Relaxed structures from a DFT study of the gas-phase oxidative addition RhH(PF3)3 + SiH2Cl2 → RhH2(SiHCl2)(PF3)3

They can include metastable forms and fragments. Learned potentials proposed many of the starting structures.

A free molecule (2 Cl, 9 F, 3 H, 3 P, 1 Rh and 1 Si atoms, singlet), relaxed in ωB97X-D3(BJ):
19
pbc="F F F"
Rh -0.141 -0.375 -0.05
Cl 1.959 0.29 -2.989
Si 1.712 -0.944 -1.342
H 1.735 -2.305 -1.906
Cl 3.496 -0.8 -0.297
F -1.857 2.353 -0.597
P -0.668 1.503 -1.143
F 0.387 2.635 -1.255
F -1.116 1.402 -2.621
F 1.865 -0.323 2.537
P 1.001 0.576 1.62
F 0.188 1.323 2.723
F 2.025 1.696 1.298
F -2.201 -0.748 2.522
P -2.084 -0.858 0.971
F -3.39 -0.103 0.578
F -2.596 -2.315 0.801
H 0.369 -1.798 0.437
H -0.682 -1.208 -1.289
